At the HSE06 hybrid DFT level, Hf on La's site next to a vacancy of La in hexagonal La2O3 (P-3m1) (charge -3, spin 1/2, about C1 symmetry, nucleus: La with 7 O at 2.32 to 2.76 Å, 6.77 Å from the atom with the most spin) (remark: not fully relaxed; probably depends on the cell's size; the isotropic part lacks core polarization) shows an isotropic hyperfine constant a_iso of ¹³⁹La of 21.8 MHz and an axial component T of the ¹³⁹La A-tensor (A∥ = a_iso + 2T) of -0.37 MHz.